Computed values

- alpha-Al2O3 in R-3c, Ta on Al's site, neutral, 2 unpaired electrons, 1e20 defects/cm³: r2SCAN + T-matrix and Boltzmann transport (remark: this method missed its lab check; leaves out scattering by the defect's spin or reorientation; may not be converged in the phonon mesh) lattice thermal conductivity at 300 K (perpendicular to c) 24.0 W/(m K), lattice thermal conductivity at 300 K (along c) 24.7 W/(m K)
- β-Ga₂O₃ in No. 12, Ni interstitial (Niᵢ), defects with charge +2 and 2 unpaired electrons, no phonon scattering by free carriers, mean over crystal directions: r2SCAN + T-matrix and Boltzmann transport (remark: this method missed its lab check on dopants that give free carriers; the defect's scattering is probably a little low; leaves out scattering by the defect's spin or reorientation) lattice thermal conductivity at 300 K (1e17 defects/cm³) 18.7 W/(m K), lattice thermal conductivity at 300 K (1e18 defects/cm³) 18.6 W/(m K), lattice thermal conductivity at 300 K (1e19 defects/cm³) 18.0 W/(m K), lattice thermal conductivity at 300 K (1e20 defects/cm³) 14.1 W/(m K), lattice thermal conductivity at 300 K (1e21 defects/cm³) 7.52 W/(m K)
- zincblende BP in No. 216, Ti interstitial (Tiᵢ), charge state +1, 3 unpaired electrons, free-carrier scattering neglected: PBEsol (partly with r2SCAN force constants) + T-matrix and Boltzmann transport (remark: the same calculation in r2SCAN missed its lab check on dopants that give free carriers; leaves out scattering by the defect's spin or reorientation) lattice thermal conductivity at 300 K (1e17 defects/cm³) 494 W/(m K), lattice thermal conductivity at 300 K (1e18 defects/cm³) 481 W/(m K), lattice thermal conductivity at 300 K (1e19 defects/cm³) 392 W/(m K), lattice thermal conductivity at 300 K (1e20 defects/cm³) 191 W/(m K), lattice thermal conductivity at 300 K (1e21 defects/cm³) 66.8 W/(m K)
- ZnInGaO₄ in No. 160, vacant Zn lattice site, ordered host, 1×10²⁰ defects per cm³ in charge state -2, excluding free-carrier scattering: r2SCAN + T-matrix and Boltzmann transport (remark: this method missed its lab check on dopants that give free carriers; the defect's scattering is probably a little low; the real, disordered material conducts heat much less well; a lower structure may have been missed; this charge state may not be the stable one) lattice thermal conductivity at 300 K (along c) 13.9 W/(m K)
- 4H-SiC in No. 186, substitutional La impurity at the Si site (La(Si)), 4H, site Si_k, charge 0, 2S = 1, directional avg.: PBEsol (partly with r2SCAN force constants) + T-matrix and Boltzmann transport (remark: the same calculation in r2SCAN missed its lab check; leaves out scattering by the defect's spin or reorientation; rough, as it's largely extrapolated to long waves; from a small supercell, whose images affect the defect strongly; the force constants are rough; sensitive to a small gap between the defect's levels) lattice thermal conductivity at 300 K (1e21 defects/cm³) 28.1 W/(m K)
- bixbyite In₂O₃, substitutional Gd impurity at the In site (Gd(In)), In position of site symmetry C2, charge state 0, defect density 1E20/cm³: r2SCAN + T-matrix and Boltzmann transport (remark: this method missed its lab check) lattice thermal conductivity at 300 K (with only the defect's mass change) 13.2 W/(m K), lattice thermal conductivity at 300 K (with only the defect's force-constant change) 13.2 W/(m K)
- cubic diamond (C), Ar interstitial (Arᵢ), neutral charge state, defect density 1×10²⁰ cm⁻³: PBEsol (partly with r2SCAN force constants) + T-matrix and Boltzmann transport (remark: the same calculation in r2SCAN missed its lab check; from a small supercell, whose images affect the defect strongly) lattice thermal conductivity at 300 K (with only the defect's force-constant change, as if it had no mass) 907 W/(m K)
- wurtzite InN in No. 186, substitutional Si impurity at the In site (Si(In)), q = +1, without phonon-carrier scattering, orientational average: PBEsol (partly with r2SCAN force constants) + T-matrix and Boltzmann transport (remark: the same calculation in r2SCAN missed its lab check on dopants that give free carriers; the defect's scattering is probably a little low; the host's gap nearly or wholly closes in this functional) lattice thermal conductivity at 300 K (1e17 defects/cm³) 112 W/(m K), lattice thermal conductivity at 300 K (1e18 defects/cm³) 110 W/(m K), lattice thermal conductivity at 300 K (1e19 defects/cm³) 96.1 W/(m K), lattice thermal conductivity at 300 K (1e20 defects/cm³) 58.4 W/(m K), lattice thermal conductivity at 300 K (1e21 defects/cm³) 22.0 W/(m K)
- periclase (MgO), substitutional Pb impurity at the Mg site (Pb(Mg)), net charge +2 per defect, number density 1 x 10^20/cm^3, scattering by free charge carriers excluded: r2SCAN + T-matrix and Boltzmann transport (remark: this method missed its lab check on dopants that give free carriers) lattice thermal conductivity at 300 K (with only the defect's mass change) 41.3 W/(m K)
- zinc-blende InP in F-43m, interstitial Pt, neutral: r2SCAN + T-matrix and Boltzmann transport (remark: this method missed its lab check; rough, as it's largely extrapolated to long waves; rough, as an atom is too loosely held to be harmonic) lattice thermal conductivity at 300 K (1e21 defects/cm³) 3.19 W/(m K)
- rutile GeO₂ in No. 136, substitutional W impurity at the Ge site (W(Ge)), net charge +2 per defect, number density 1 x 10^20/cm^3, scattering by free charge carriers excluded: PBEsol (partly with r2SCAN force constants) + T-matrix and Boltzmann transport (remark: the same calculation in r2SCAN missed its lab check on dopants that give free carriers; the defect's scattering is probably a little low; rough, as a distortion around the defect is nearly unstable) lattice thermal conductivity at 300 K (perpendicular to c) 25.7 W/(m K), lattice thermal conductivity at 300 K (along c) 42.6 W/(m K)
- zincblende GaAs, Mn interstitial (Mnᵢ), charge state +2, 5 unpaired electrons, free-carrier scattering neglected, defect concentration 1 × 10²⁰ cm⁻³: HSE06 (partly with r2SCAN force constants) + T-matrix and Boltzmann transport (remark: the same calculation in r2SCAN missed its lab check on dopants that give free carriers; the defect's scattering is probably a little low; leaves out scattering by the defect's spin or reorientation) lattice thermal conductivity at 300 K (free paths limited by boundaries to 20 nm) 5.78 W/(m K), lattice thermal conductivity at 300 K (free paths limited by boundaries to 100 nm) 11.7 W/(m K), lattice thermal conductivity at 300 K (free paths limited by boundaries to 1000 nm) 21.7 W/(m K)
- B4 ZnO, substitutional C impurity at the O site (C(O)), defect charge +4, off-center C resembling an interstitial next to a vacancy, scattering by free carriers excluded, mean over crystal directions: HSE06 (partly with r2SCAN force constants) + T-matrix and Boltzmann transport (remark: the same calculation in r2SCAN missed its lab check on dopants that give free carriers; the defect's scattering is probably a little low; rough, as it's largely extrapolated to long waves; from a small supercell, whose images affect the defect strongly; rough, as an atom is too loosely held to be harmonic; the force constants are rough) lattice thermal conductivity at 300 K (1e21 defects/cm³) 4.72 W/(m K)
- zinc-blende InAs in F-43m, La on In's site, neutral: PBEsol (partly with r2SCAN force constants) + T-matrix and Boltzmann transport (remark: the same calculation in r2SCAN missed its lab check; from a small supercell, whose images affect the defect strongly; the host's gap nearly or wholly closes in this functional) lattice thermal conductivity at 300 K (1e17 defects/cm³) 20.6 W/(m K), lattice thermal conductivity at 300 K (1e18 defects/cm³) 19.5 W/(m K), lattice thermal conductivity at 300 K (1e19 defects/cm³) 15.1 W/(m K), lattice thermal conductivity at 300 K (1e20 defects/cm³) 8.51 W/(m K), lattice thermal conductivity at 300 K (1e21 defects/cm³) 3.88 W/(m K)
- wurtzite GaN in No. 186, Zn interstitial (Znᵢ), direction-averaged, at a neutral defect density of 1e20 cm^-3: r2SCAN + T-matrix and Boltzmann transport (remark: this method missed its lab check) lattice thermal conductivity at 300 K (free paths limited by boundaries to 20 nm) 14.3 W/(m K), lattice thermal conductivity at 300 K (free paths limited by boundaries to 100 nm) 28.7 W/(m K), lattice thermal conductivity at 300 K (free paths limited by boundaries to 1000 nm) 52.7 W/(m K)
- zincblende ZnTe, substitutional Ga impurity at the Zn site (Ga(Zn)), q = +1, without phonon-carrier scattering: HSE06 (partly with r2SCAN force constants) + T-matrix and Boltzmann transport (remark: the same calculation in r2SCAN missed its lab check on dopants that give free carriers; the defect's scattering is probably a little low) lattice thermal conductivity at 300 K (1e17 defects/cm³) 17.9 W/(m K), lattice thermal conductivity at 300 K (1e18 defects/cm³) 17.9 W/(m K), lattice thermal conductivity at 300 K (1e19 defects/cm³) 17.8 W/(m K), lattice thermal conductivity at 300 K (1e20 defects/cm³) 16.9 W/(m K), lattice thermal conductivity at 300 K (1e21 defects/cm³) 12.0 W/(m K)